Calculated properties

## gaseous BBrI2, name: bromodiiodoborane
binary-encounter-Bethe (BEB) theory on G0W0 levels//ωB97X-D3(BJ) results
remark: not checked against measurements
total electron-impact ionization cross section at 10 eV: 0.0691 Å²
total electron-impact ionization cross section at 12 eV: 1.56 Å²
total electron-impact ionization cross section at 15 eV: 4.64 Å²
total electron-impact ionization cross section at 20 eV: 9.02 Å²
total electron-impact ionization cross section at 30 eV: 14.0 Å²
total electron-impact ionization cross section at 50 eV: 16.9 Å²

## gaseous Rh(NH2)(OAc)2, name: bis(acetato)(amido)rhodium
binary-encounter-Bethe (BEB) theory on G0W0 levels//ωB97X-D3(BJ) results
remark: not checked against measurements
total electron-impact ionization cross section at 10 eV: 0.226 Å²
total electron-impact ionization cross section at 12 eV: 1.14 Å²
total electron-impact ionization cross section at 15 eV: 3.40 Å²
total electron-impact ionization cross section at 20 eV: 8.44 Å²
total electron-impact ionization cross section at 30 eV: 16.1 Å²
total electron-impact ionization cross section at 50 eV: 23.0 Å²

## gaseous InMe2(SH), name: dimethyl(sulfanyl)indium
binary-encounter-Bethe (BEB) theory on G0W0 levels//ωB97X-D3(BJ) results
remark: not checked against measurements
total electron-impact ionization cross section at 10 eV: 0.195 Å²
total electron-impact ionization cross section at 12 eV: 1.23 Å²
total electron-impact ionization cross section at 15 eV: 3.11 Å²
total electron-impact ionization cross section at 20 eV: 6.69 Å²
total electron-impact ionization cross section at 30 eV: 11.4 Å²
total electron-impact ionization cross section at 50 eV: 14.9 Å²

## gaseous ZnEt2(OH2), name: aquadiethylzinc
binary-encounter-Bethe (BEB) theory on G0W0 levels//ωB97X-D3(BJ) results
remark: not checked against measurements
total electron-impact ionization cross section at 10 eV: 0.318 Å²
total electron-impact ionization cross section at 12 eV: 0.925 Å²
total electron-impact ionization cross section at 15 eV: 2.80 Å²
total electron-impact ionization cross section at 20 eV: 6.57 Å²
total electron-impact ionization cross section at 30 eV: 12.2 Å²
total electron-impact ionization cross section at 50 eV: 16.9 Å²

## gaseous CBr, name: bromomethylidyne radical
binary-encounter-Bethe (BEB) theory on G0W0 levels//ωB97X-D3(BJ) results
remark: not checked against measurements
total electron-impact ionization cross section at 10 eV: 0.0711 Å²
total electron-impact ionization cross section at 12 eV: 0.247 Å²
total electron-impact ionization cross section at 15 eV: 1.08 Å²
total electron-impact ionization cross section at 20 eV: 2.55 Å²
total electron-impact ionization cross section at 30 eV: 4.46 Å²
total electron-impact ionization cross section at 50 eV: 5.84 Å²

## gaseous GeBrI, name: bromoiodogermylene
binary-encounter-Bethe (BEB) theory on G0W0 levels//ωB97X-D3(BJ) results
remark: not checked against measurements
total electron-impact ionization cross section at 10 eV: 0.139 Å²
total electron-impact ionization cross section at 12 eV: 1.53 Å²
total electron-impact ionization cross section at 15 eV: 4.35 Å²
total electron-impact ionization cross section at 20 eV: 7.94 Å²
total electron-impact ionization cross section at 30 eV: 11.9 Å²
total electron-impact ionization cross section at 50 eV: 14.0 Å²

## gaseous SnHBr2, name: dibromohydridotin
binary-encounter-Bethe (BEB) theory on G0W0 levels//ωB97X-D3(BJ) results
remark: not checked against measurements
total electron-impact ionization cross section at 10 eV: 0.121 Å²
total electron-impact ionization cross section at 12 eV: 0.939 Å²
total electron-impact ionization cross section at 15 eV: 3.46 Å²
total electron-impact ionization cross section at 20 eV: 7.02 Å²
total electron-impact ionization cross section at 30 eV: 11.1 Å²
total electron-impact ionization cross section at 50 eV: 13.4 Å²

## gaseous V(NtBu)I3, name: (tert-butylimido)triiodovanadium
binary-encounter-Bethe (BEB) theory on G0W0 levels//ωB97X-D3(BJ) results
remark: not checked against measurements
total electron-impact ionization cross section at 10 eV: 0.586 Å²
total electron-impact ionization cross section at 12 eV: 3.31 Å²
total electron-impact ionization cross section at 15 eV: 8.43 Å²
total electron-impact ionization cross section at 20 eV: 16.3 Å²
total electron-impact ionization cross section at 30 eV: 26.2 Å²
total electron-impact ionization cross section at 50 eV: 32.8 Å²